{"compound": "Si(100)-(2×1):F with one F per dimer atom", "system": "etch step (*O)2(*SiF)SiF + HF(g) → (*O)2SiF2 + *SiHF (HF breaking the Si-Si dimer bond; O inserted in two of its back bonds), 1.18 nm² cell", "method": "RPBE//r2SCAN+rVV10", "remark": "not checked against measurements", "pre-reaction adsorption energy (negative = favorable) [eV]": 0.06, "product energy minus the sum of the isolated reactant energies [eV]": -1.43}
{"compound": "gas-phase reaction HfCl4 + SiF(OSiH3)3 → HfCl3F + SiCl(OSiH3)3", "system": "second reactant: a molecular model of a fluoride; surface modeled: silica", "method": "transition-state theory with Eckart tunneling on PW6B95-D3(BJ)//ωB97X-D3(BJ)", "remark": "not checked against measurements; another of the model's groups binds in the highest saddle, which may lie too low", "log₁₀[k∞(100 °C)/(cm³ molec⁻¹ s⁻¹)]": -21.6, "log₁₀[k∞(200 °C)/(cm³ molec⁻¹ s⁻¹)]": -20.5, "log₁₀[k∞(300 °C)/(cm³ molec⁻¹ s⁻¹)]": -19.7, "log₁₀[k∞(400 °C)/(cm³ molec⁻¹ s⁻¹)]": -19.1}
{"compound": "the aqueous reaction HF + SiH(SiH3)(OSiH3)2 → SiHF(OSiH3)2 + SiH4", "system": "undissociated molecules at 1 mol/L in pure water, no explicit solvent", "method": "PBE0-D3(BJ)/SMD//B3LYP-D4", "remark": "checked against only a few measurements; the continuum hydrates HF too weakly", "ΔG_rxn at 25 °C [kJ/mol]": -143.8}
{"compound": "Si substituting for C close to the interface between SiO2 and 4H-SiC(11-20)", "system": "0.3 Å into the 4H-SiC from interface 2, at a site bonded to 1 O + 3 Si", "method": "HSE06", "remark": "one site in one model; a metastable level; includes a wider rearrangement of the stack; its depth differs with its charge; this method missed its lab check", "Et − Ev (-1/-2), 4H-SiC [eV]": 2.82, "EC − E(-1/-2) for 4H-SiC [eV]": 0.32, "Fermi level above the amorphous SiO2 VBM at which charge states -1 and -2 have equal formation energy [eV]": 4.93, "separation between the amorphous SiO2 conduction-band edge and the -1/-2 trap level, EC − Et [eV]": 2.55}
{"compound": "amorphous Al2O3 with 7.2 OH/nm²", "system": "reaction O-H* + Mo(PhEt)2 → O-Mo(PhEt)(PhEt·H)* (Mo(PhEt)2 = bis(ethylbenzene)molybdenum) at a full inhibitor layer of ethanol (bound by EtOH + OH* → C2H5O* + H2O; 5.4 per nm²), less one molecule per cell,, 1.11 nm² cell", "method": "r2SCAN+rVV10", "remark": "a spectator ligand has slipped on or left its metal; an unconfirmed saddle; one patch of a glass that a learned potential made; the slab has a lower form", "d(H–C) of the reacting pair at the TS [Å]": 1.81, "d(Mo–O) of the reacting pair at the TS [Å]": 2.44, "d(O–H) of the reacting pair at the TS [Å]": 1.51, "d(Mo–C) of the reacting pair at the TS [Å]": 2.20}
{"compound": "reaction C2H3(g) + e⁻ → CH2(g) + CH⁺(g) + 2e⁻", "system": "parent molecule: vinyl radical", "method": "ωB97M-V//ωB97X-D3(BJ)", "remark": "not checked against measurements", "thermodynamic threshold energy at 0 K [eV]": 17.71}
{"compound": "the gas-phase ion-pair formation e⁻ + VO(OiPr)3 → VO(OiPr)2⁻ + OiPr⁺ (rearranged) + e⁻", "method": "r2SCAN-D4//ωB97X-D3(BJ)", "remark": "not checked against measurements", "thermodynamic threshold energy at 0 K [eV]": 8.65}
{"compound": "the intermediate in the aqueous cleavage of the Al-N bond of Al(OH)2(H2O)-NHAl(OH)2(H2O) (a cluster model of AlN) by Cl⁻", "system": "3 further explicit waters, etchant at 1 mol/L, a path on which the metal first binds the new group; at this point: with the bond whole and a new group other than water on the metal", "method": "B3LYP-D4/C-PCM", "Al–N distance to the leaving group [Å]": 1.907, "Al–Cl bond distance (new bond) [Å]": 2.195, "angle subtended at the central atom by the added group and the leaving group [degrees]": 107}
{"compound": "bare Ru(0001)", "system": "reaction Ru(cymene)(chd) → Ru(cymene)* + chd* (Ru(cymene)(chd) = (1,3-cyclohexadiene)(p-cymene)ruthenium), 1.01 nm² cell", "method": "optB88-vdW//r2SCAN+rVV10", "remark": "r2SCAN+rVV10 missed its lab check on barriers; a higher saddle may lie on the way; crowded by its periodic images", "ETS relative to the separated reactants [eV]": -2.06, "highest barrier measured from an on-path minimum [eV]": 0.57}
{"compound": "VN", "space_group": "P-6m2", "system": "Al on V's site", "method": "PBEsol on r2SCAN geometries", "remark": "not checked against measurements; a structure wasn't relaxed in its final electronic state", "E_sol(Al), μ_Al = E_bulk(Al), μ_V = E_bulk(V) [eV]": 2.50}
{"compound": "Cl-covered monoclinic HfO2(-111), 9.2 Cl atoms/nm²", "system": "reaction HfH3* + Cl* → Hf vacancy + HfH3Cl(g) at a top Hf atom (originally bonded to 4 O and 3 Cl), 1.31 nm² cell", "method": "rev-vdW-DF2//r2SCAN+rVV10", "remark": "not checked against measurements; includes the strain of a crowded layer; may include a rearrangement of the surface", "desorption energy of the etching product [eV]": 5.14}
{"compound": "α-cristobalite SiO2 (101) with a trimethylsiloxy grafting density of 2.4 nm⁻² and a surface OH density of 2.4 nm⁻²", "system": "C atom (in C2HF3O2; bonded to 2 O and C, and to C of the surface) of reacted CF3COOH (turned into C3H4F3O2 (with CH3 from the slab, on Si)), coverage 0.61 per nm²", "method": "r2SCAN ΔSCF on r2SCAN+rVV10 geometries", "remark": "not checked against measurements; one of several forms of this termination; other products may be lower", "C 1s binding energy shift relative to C bonded to 2 O and C in gas-phase CF3COOH [eV]": -2.78, "initial-state C 1s CLS vs. C with 2 O and one C as nearest neighbors in CF3COOH vapor [eV]": -1.25, "final-state contribution to the C 1s core-level shift relative to C bonded to 2 O and C in gas-phase CF3COOH [eV]": -1.53}
{"compound": "the reaction H2O* → OH* + H* on Si/Ti-terminated C54-TiSi2(131) (axes a < b < c)", "method": "harmonic transition-state theory on r2SCAN+rVV10//rev-vdW-DF2", "remark": "the same calculation in rev-vdW-DF2 missed its lab check on barriers", "log10 of the forward rate constant in s⁻¹ at 200 °C": 8.3, "log10 of the forward rate constant in s⁻¹ at 300 °C": 9.0, "log10 of the forward rate constant in s⁻¹ at 400 °C": 9.5, "common logarithm of the rate constant of the back reaction in s⁻¹ per site, at 300 °C and unit coverages": 2.8, "log10 of the reaction probability per incident gas molecule at 300 °C": 0.0}
{"compound": "gas-phase MoOCl3···Al(CH3)3 adduct formed prior to ligand exchange to MoO(CH3)Cl2 and Al(CH3)2Cl", "system": "doublet", "method": "ωB97X-D3(BJ)", "Mo–Cl separation for the bond that undergoes scission in the reaction [Å]": 2.28, "molybdenum-chlorine bond order from Mayer analysis for the bond that the reaction breaks": 1.10, "Al–C separation for the bond that undergoes scission in the reaction [Å]": 2.22, "aluminum-carbon bond order from Mayer analysis for the bond that the reaction breaks": 0.40, "Mo–C distance (bond formed in the reaction) [Å]": 2.24, "Mo-C MBO (bond formed on reaction)": 0.80}
{"compound": "additional tungsten atom in the amorphous TaN matrix", "system": "relaxed from the largest voids, mean over sites", "method": "r2SCAN", "remark": "not checked against measurements; a learned potential made the glass; the glass settled further at some sites", "solution energy relative to bulk W [eV]": 1.32}
{"compound": "β-Si3N4(0001) with 6.0 NH2 and 6.0 NH per nm²", "system": "reaction N-SiH3* + NH2 → N-SiH2* + NH3 (hydrogen abstraction by a radical; following N-H* + SiH3(NiPr2) → N-SiH3* + HNiPr2; the grafted Si is bonded to one NH of the surface), 1.50 nm² cell", "method": "r2SCAN+rVV10", "ΔZPE (adsorbed reactants → transition state) [eV]": 0.00, "vibrational zero-point contribution to the saddle-point energy relative to the reactants at infinite separation [eV]": 0.05, "ZPE correction to the reaction energy from separated reactants to separated products [eV]": 0.15}
{"compound": "c-boron nitride", "system": "C_N-V_B, in its lowest form at each charge", "method": "DD-r2SCAN", "remark": "not checked against measurements", "minimum principal component of the elastic dipole tensor for q = 0 (positive = expansive) [eV]": -0.1, "intermediate eigenvalue of the elastic dipole tensor in charge state 0 (positive for lattice expansion) [eV]": 9.5, "largest eigenvalue of the defect force-dipole tensor at charge 0 (positive when the defect expands the lattice) [eV]": 9.5}
{"compound": "amorphous ternary In-Nb-O oxide, In:Nb = 5:1 by atom count", "method": "HSE06", "remark": "a learned potential made the glass; not checked against measurements", "average electron effective mass [m₀]": 0.323}
{"compound": "non-crystalline In–Ga–Zn oxide with [In]:[Ga]:[Zn] = 1:1:4", "system": "In atom (neighbours O at 2.09, 2.12, 2.17, 2.19, 2.35 and 2.46 Å; nearest metal Zn at 2.97 Å; 3.96 Å from the defect) at interstitial H (charge +1; as a hydroxyl; nearest metals Zn at 2.4 Å, Ga at 2.5 Å, Zn at 2.7 Å, Zn at 2.7 Å and Zn at 2.7 Å)", "method": "HSE06 on r2SCAN geometries", "remark": "such values missed their lab check, which had only other elements; a learned potential made the glass; includes a lasting rearrangement of the glass", "C_Q (e²qQ/h) of ¹¹⁵In [MHz]": 294, "quadrupolar asymmetry parameter ηQ": 0.47}
{"compound": "polar orthorhombic (Pca21) HfO2 with Er on 18.8% of the cation sites and compensating vacancies on 4.69% of the O sites", "system": "stress-free, one quasi-random Hf26Er6O61 cell, single domain, axis 1 the long one and 3 along the polarization as counted from fluorite", "method": "r2SCAN+rVV10", "remark": "the polar phase is strongly distorted; functionals disagree widely", "electronic (clamped-ion) part of the piezoelectric coefficient e33 [C m⁻²]": 0.36, "internal-relaxation part of the piezoelectric stress coefficient e33 [C m⁻²]": -0.38}
{"compound": "the gas-phase dissociative electron attachment e⁻ + Co(CO) → Co⁻ + CO", "method": "B2GP-PLYP-D3(BJ)//ωB97X-D3(BJ)", "remark": "not checked against measurements", "thermodynamic threshold energy at 0 K [eV]": 0.13}
{"compound": "non-crystalline In–Ga–Zn oxide with [In]:[Ga]:[Zn] = 1:2:1", "system": "Ga atom (neighbours O at 1.82, 1.82, 1.85 and 1.90 Å; nearest metal Zn at 2.70 Å; 3.07 Å from the defect) at interstitial H (charge +1; as a hydroxyl; nearest metals Zn at 2.4 Å, Zn at 2.5 Å, Zn at 2.7 Å, Ga at 3.1 Å and Ga at 3.1 Å)", "method": "r2SCAN", "remark": "such values missed their lab check; a learned potential made the glass", "⁷¹Ga quadrupole coupling C_Q (eQV_zz/h) [MHz]": -18.9, "quadrupolar asymmetry parameter ηQ": 0.24}
{"compound": "the reaction acac* + H2O* → Hacac* + OH* on Ir(111)", "system": "Hacac: acetylacetone (enol), acac: acetylacetonate", "method": "optB88-vdW//rev-vdW-DF2", "remark": "the same calculation in rev-vdW-DF2 missed its lab check; the top lies below the separated reactants or products", "Ea relative to separately adsorbed reactants [eV]": 0.17}
{"compound": "low-density a-InGaZnO4 (ρ = 4.75 g/cm³)", "system": "H atom (neighbours Ga at 1.68 Å (which has 4 O), Zn at 1.83 Å (3 O); nearest O at 2.55 and 2.59 Å) at interstitial H (charge -1; as H on metal; nearest metals Ga at 1.7 Å, Zn at 1.8 Å, Ga at 3.1 Å, In at 3.4 Å and In at 3.5 Å)", "method": "r2SCAN", "remark": "such values missed their lab check, which had only other elements; a learned potential made the glass; usually not the lowest form at this charge", "²H quadrupole coupling constant C_Q [MHz]": 0.060, "quadrupolar asymmetry parameter ηQ": 0.27}